Simulation summary

crystal  symmetry  method  worst-axis ρ0λ [×10⁻¹⁶ Ω m²]
Hf2AgAu  P4mm  r2SCAN  22.2